At the DFT (r2SCAN) level, the point defect Cu_Ga in GaP (remark: this charge state isn't settled) shows a Bader charge of the Cu atom in charge state 0 of 0.36 e.